Simulation summary

When ScMgZn (space group P-62m) is calculated with r2SCAN meta-GGA, the occupation n_3d per Sc atom is 2.1, the centroid of the occupied Sc 3d PDOS (E$_F$ = 0) is -1.18 eV, the occupation n_3d per Zn atom is 10 and the centroid of the occupied Zn 3d PDOS (E$_F$ = 0) is -7.22 eV.

We ran r2SCAN meta-GGA on Gd$_2$Al$_3$Ge$_4$ (space group Cmce, orthorhombic) and found that its formation energy per atom is -0.47 eV per atom.

When NiRu$_4$Ir$_7$ (space group P$\bar{1}$, triclinic) is calculated with r2SCAN meta-GGA, the occupation n_3d per Ni atom is 8.8, the centroid of the occupied Ni 3d PDOS (E$_F$ = 0) is -2.04 eV, the occupation n_4d per Ru atom is 7.2, the centroid of the occupied Ru 4d PDOS (E$_F$ = 0) is -3.33 eV, the occupation n_5d per Ir atom is 7.8 and the centroid of the occupied Ir 5d PDOS (E$_F$ = 0) is -3.90 eV.

We ran r2SCAN+U+rVV10 shifted to the HSE06 gap on Ag$_3$WCl$_8$ (space group C222, orthorhombic) and found that its RI (long-wavelength limit) is 2.22, its ε$_{inf}$ is 4.91, its refractive index n (λ = 589 nm) is 2.33, its birefringence Δn at long wavelengths is 0.085, its birefringence at a wavelength of 589 nm is 0.093 and its direct optical absorption onset E$_{onset}$ at 1 μm⁻¹ is 1.19 eV.

We ran r2SCAN meta-GGA on Ba$_2$AlSi (space group Amm2, orthorhombic) and found that its magnetic moment per atom is 0.19 μ_B/atom.

When KTl$_2$PO$_4$ (space group Pmn2$_1$, orthorhombic) is calculated with r2SCAN+SOC, the band gap E$_g$ including spin-orbit coupling (r2SCAN) is 1.58 eV.

We ran r2SCAN meta-GGA on CaPd$_7$Te$_2$ (space group I4/mmm, tetragonal) and found that its mean Bader effective charge Q$_B$ of Ca is 1.35 e, its mean Bader effective charge Q$_B$ of Pd is -0.28 e and its mean Bader effective charge Q$_B$ of Te is 0.30 e.

We ran r2SCAN meta-GGA on Bi(BF4)3 (space group P63/m) and found that its electron effective mass in the ab plane is 5.5 m_0 and its m$_e$*[001] is 1.2 m_0.

When Cs3Bi2Br9 (space group P-3m1) is calculated with r2SCAN+rVV10 shifted to the HSE06 gap, the RI (long-wavelength limit) is 2.07, the ε$_{inf}$ is 4.28, the refractive index n (λ = 589 nm) is 2.20, the birefringence Δn at long wavelengths is 0.004, the birefringence at a wavelength of 589 nm is 0.011 and the ν$_d$ is 10.

We ran HSE06 hybrid DFT on Sr$_3$Ce(CO$_3$)$_3$(PO$_4$) (space group R3m, rhombohedral) and found that its theoretical band gap is 4.75 eV.

When Sr$_3$AcV$_2$O$_8$ (space group C2, monoclinic) is calculated with r2SCAN+U, the occupation n_6d per Ac atom is 1.2, the occupied Ac 6d band centre relative to the VBM is -4.40 eV, the occupation n_5f per Ac atom is 0.4, the occupied Ac 5f band centre relative to the VBM is -3.89 eV, the occupation n_3d per V atom is 3.0 and the occupied V 3d band centre relative to the VBM is -3.64 eV.

We ran r2SCAN meta-GGA on ScNb2Al4 (space group I4/mmm) and found that its cell volume per atom is 17.8 A^3/atom.

When BaAg$_2$GeTeS$_3$ (space group P1, triclinic) is calculated with r2SCAN+SOC, the valence-band spin splitting Δ$_v$ is 2 meV, the linear-in-k valence-band spin-splitting parameter is 0.09 eV Å, the spin-orbit-induced spin splitting in the conduction band is 3 meV and the spin-splitting parameter α of the conduction band is 0.13 eV Å.

When Sc$_3$NiIr$_2$Sn$_3$ (space group P$\bar{6}$2m, hexagonal) is calculated with r2SCAN meta-GGA, the N_3d(E$_F$) of Sc in states/(eV·Sc atom) is 0.23, the N_3d(E$_F$) of Ni in states/(eV·Ni atom) is 0.10, the N_5d(E$_F$) of Ir in states/(eV·Ir atom) is 0.16, the N_5s(E$_F$) of Sn in states/(eV·Sn atom) is 0.007 and the N_5p(E$_F$) of Sn in states/(eV·Sn atom) is 0.14.

We ran r2SCAN meta-GGA on LaMg$_5$In$_7$ (space group Imm2, orthorhombic) and found that its R(450 nm) is 75 %, its R(550 nm) is 75 %, its R(633 nm) is 74 % and its R(650 nm) is 74 %.

We ran r2SCAN meta-GGA on Ti$_3$TaC$_4$ (space group Pm$\bar{3}$m, cubic) and found that its G is 217 GPa, its Young's modulus is 520 GPa, its Poisson ratio (ν) is 0.20, its crystallographic density D$_x$ is 7.43 g/cm³, its bulk modulus −V(∂P/∂V) is 286 GPa and its universal anisotropy index (5G_V/G$_R$ + K$_V$/K$_R$ − 6) is 0.01.